- SnSi6C3 (space group Cm), at 3 GPa: DFT (PBE) density of states N(E) averaged over approximately EF ± 0.2 eV 0.208 states/eV per atom
- L10 FeNi (space group P4/mmm), under an applied pressure of 1.5 GPa: DFT (PBEsol) density of states N(E) averaged over approximately EF ± 0.2 eV 0.626 states/eV per atom, average Fermi velocity 4.499 10⁵ m/s, spin polarization near EF -27.99 %, largest local magnetic moment (spin contribution) 2.500 Bohr magnetons [measured: Fe0.5Ni0.5 (alloy, Fm-3m) at ambient pressure: ordered moment 2.6 μB (for Fe, neutron diffraction and magnetometry)]
- Re2AuGa (space group P4/mmm): DFT (PBEsol) density of states N(E) averaged over approximately EF ± 0.2 eV 0.750 states/eV per atom, average Fermi velocity 4.682 10⁵ m/s
- InC6 (space group P6/mmm): r2SCAN meta-GGA density of states N(E) averaged over approximately EF ± 0.2 eV 0.203 states/eV per atom
- MoNbSe4, two-dimensional crystal: DFT (PBE) density of states N(E) averaged over approximately EF ± 0.2 eV 0.637 states/eV per atom
- Nb6CN2 (space group P-3m1), -3% biaxial strain parallel to (0001): r2SCAN meta-GGA (remark: doubtful: the average over energy may be far from the value at the Fermi level itself, and can even change the other way) density of states N(E) averaged over approximately EF ± 0.2 eV 0.435 states/eV per atom
- Pb5C3Ge2 (space group P3m1): WC density of states N(E) averaged over approximately EF ± 0.2 eV 0.293 states/eV per atom
- GeSi3C3Sn (space group R3m), uniaxially strained by -0.5% along [1-100]: optB88-vdW density of states N(E) averaged over approximately EF ± 0.2 eV 0.131 states/eV per atom
- Ni5Lu (space group P6/mmm): DFT (PBE) density of states N(E) averaged over approximately EF ± 0.2 eV 0.982 states/eV per atom, spin polarization near EF -39.87 %, largest local magnetic moment (spin contribution) 0.421 Bohr magnetons
- TiNbS4 (space group P-6m2), under +2.25% shear between [11-20] and [1-100]: PBE+D3(BJ) density of states N(E) averaged over approximately EF ± 0.2 eV 0.533 states/eV per atom, strain energy per atom 1.734 meV atom⁻¹, tangential stress 1.313 GPa
- GaInPSb (space group R3m): PBE+D3(BJ) density of states N(E) averaged over approximately EF ± 0.2 eV 0.146 states/eV per atom
- ordered Sn0.5Ge0.5 (space group R-3m): DFT-LDA density of states N(E) averaged over approximately EF ± 0.2 eV 0.140 states/eV per atom